{"formula": "monoclinic ordered Sn0.3Ge0.4Si0.3", "sg": "Cm", "xc": "MACE-MPA-0 (machine-learned potential)", "lowest ω_opt(Γ) (< 0 if imaginary) [cm^-1]": 53.88}
{"formula": "trigonal Hg6S3SeTe2", "sg": "P3m1", "xc": "Stillinger-Weber (force field)", "lowest ω_opt(Γ) (< 0 if imaginary) [cm^-1]": 21.08}
{"formula": "monoclinic MgCd6O7", "sg": "C2/m", "xc": "MACE-MPA-0 (machine-learned potential)", "lowest ω_opt(Γ) (< 0 if imaginary) [cm^-1]": 77.15}
{"formula": "Si2CGe", "sg": "I-42d", "case": "+1% biaxial strain in the (001) plane", "xc": "PET-MAD-S 1.6+D3(BJ) (machine-learned potential)", "lowest ω_opt(Γ) (< 0 if imaginary) [cm^-1]": 164.0}
{"formula": "monoclinic ThZr2O6", "sg": "C2/m", "xc": "PBEsol", "lowest ω_opt(Γ) (< 0 if imaginary) [cm^-1]": 107.5, "mean high-frequency relative permittivity": 4.529, "polarization-averaged long-wavelength refractive index": 2.128}
{"formula": "C", "case": "2D slab, isotropic in-plane strain of +0.8%", "xc": "PET-OMat-S (machine-learned potential)", "lowest ω_opt(Γ) (< 0 if imaginary) [cm^-1]": 868.8}
{"formula": "hexagonal CaHgOS", "sg": "P63mc", "case": "under biaxial strain of +1.6% in the (0001) plane, other dimensions fixed", "xc": "SevenNet-0 (machine-learned potential)", "lowest ω_opt(Γ) (< 0 if imaginary) [cm^-1]": 25.73}
{"formula": "hexagonal Sc2YAlO6", "sg": "P-6m2", "xc": "SevenNet-l3i5 (machine-learned potential)", "lowest ω_opt(Γ) (< 0 if imaginary) [cm^-1]": -133.9}
{"formula": "cubic Ba2AlNbO6", "sg": "Fm-3m", "xc": "PBE", "lowest ω_opt(Γ) (< 0 if imaginary) [cm^-1]": 133.2, "mean high-frequency relative permittivity": 4.883, "polarization-averaged long-wavelength refractive index": 2.210, "signed birefringence (nε − nω)": 0.000}
{"formula": "tetragonal Mg6InSn", "sg": "P4/mmm", "xc": "SevenNet-0 (machine-learned potential)", "lowest ω_opt(Γ) (< 0 if imaginary) [cm^-1]": 53.19}
{"formula": "tetragonal IrPtAl2", "sg": "P4/mmm", "xc": "PBEsol", "lowest ω_opt(Γ) (< 0 if imaginary) [cm^-1]": 93.33}
{"formula": "hexagonal Na6PBi", "sg": "P-6m2", "case": "(0001) plane strained biaxially by +1.5%", "xc": "PBEsol", "lowest ω_opt(Γ) (< 0 if imaginary) [cm^-1]": 50.70}
{"formula": "rhombohedral CrTiCN", "sg": "R3m", "xc": "PET-OMat-S (machine-learned potential)", "lowest ω_opt(Γ) (< 0 if imaginary) [cm^-1]": 137.9}
{"formula": "hexagonal ZrNbN2", "sg": "P-6m2", "xc": "MACE-MPA-0 (machine-learned potential)", "lowest ω_opt(Γ) (< 0 if imaginary) [cm^-1]": 169.9}
{"formula": "tetragonal BaPd2Sb2", "sg": "P4/mmm", "case": "under biaxial strain of +2% in the (001) plane, other dimensions fixed", "xc": "PBEsol", "lowest ω_opt(Γ) (< 0 if imaginary) [cm^-1]": 43.89}
{"formula": "beta-NaS", "sg": "P63/mmc", "case": "(11-20) plane strained biaxially by +3%", "xc": "PBEsol", "lowest ω_opt(Γ) (< 0 if imaginary) [cm^-1]": 53.74}
{"formula": "SnGeO4", "sg": "Cmmm", "case": "at 7.5 GPa", "xc": "PBE", "lowest ω_opt(Γ) (< 0 if imaginary) [cm^-1]": 93.86}
{"formula": "cubic Ca2AuAs", "sg": "Fm-3m", "case": "(110) plane strained biaxially by -1.5%", "xc": "PBE", "lowest ω_opt(Γ) (< 0 if imaginary) [cm^-1]": 59.58}
{"formula": "trigonal ordered Ga0.5Al0.5P", "sg": "P3m1", "xc": "PET-OMAD-S (machine-learned potential)", "lowest ω_opt(Γ) (< 0 if imaginary) [cm^-1]": 64.87}
{"formula": "cubic ordered SrSe0.25S0.75", "sg": "Pm-3m", "xc": "WC", "lowest ω_opt(Γ) (< 0 if imaginary) [cm^-1]": 75.13}
{"formula": "Sn2CO2", "case": "2D slab", "xc": "MACE-MPA-0+D3(BJ) (machine-learned potential)", "lowest ω_opt(Γ) (< 0 if imaginary) [cm^-1]": 94.60}
{"formula": "FeAu4", "sg": "R-3m", "xc": "MACE-MPA-0 (machine-learned potential)", "lowest ω_opt(Γ) (< 0 if imaginary) [cm^-1]": 28.94}
{"formula": "2H-SiC", "sg": "P63mc", "case": "-1.5% uniaxial strain along [11-20]", "xc": "EDIP (force field)", "lowest ω_opt(Γ) (< 0 if imaginary) [cm^-1]": 305.1}
{"formula": "ZrPtSi", "sg": "F-43m", "case": "-1% biaxial strain in the (001) plane", "xc": "PBE", "lowest ω_opt(Γ) (< 0 if imaginary) [cm^-1]": 208.0}
{"formula": "orthorhombic ordered AlP0.5As0.25Sb0.25", "sg": "Pmm2", "case": "at 8 GPa", "xc": "CHGNet 0.3.0+D3(BJ) (machine-learned potential)", "remark": "doubtful: it relaxed to a cell whose proportions differ from the given one's by over 8%", "lowest ω_opt(Γ) (< 0 if imaginary) [cm^-1]": -34.51}
{"formula": "cubic ZrCu2Ag", "sg": "Fm-3m", "xc": "PBEsol", "lowest ω_opt(Γ) (< 0 if imaginary) [cm^-1]": 138.0}
{"formula": "trigonal InGa2PAs2", "sg": "P3m1", "case": "under uniaxial strain of +2% in the [11-20] direction", "xc": "PET-OMat-S (machine-learned potential)", "lowest ω_opt(Γ) (< 0 if imaginary) [cm^-1]": 44.04}
{"formula": "MnBr2", "case": "sheet", "xc": "PBE", "lowest ω_opt(Γ) (< 0 if imaginary) [cm^-1]": 77.78}
{"formula": "hexagonal Cu3Sn", "sg": "P63/mmc", "case": "uniaxially strained by +3% along [1-100], zero transverse strain", "xc": "r²SCAN", "lowest ω_opt(Γ) (< 0 if imaginary) [cm^-1]": 80.21}
{"formula": "trigonal Ba2SrZr3O9", "sg": "P-3m1", "xc": "SevenNet-l3i5 (machine-learned potential)", "lowest ω_opt(Γ) (< 0 if imaginary) [cm^-1]": -99.47}
{"formula": "tetragonal LiCuH2", "sg": "P4/mmm", "xc": "MACE-MPA-0 (machine-learned potential)", "lowest ω_opt(Γ) (< 0 if imaginary) [cm^-1]": -440.6}
{"formula": "orthorhombic In3P2As", "sg": "Imm2", "xc": "MACE-MPA-0 (machine-learned potential)", "lowest ω_opt(Γ) (< 0 if imaginary) [cm^-1]": 64.22}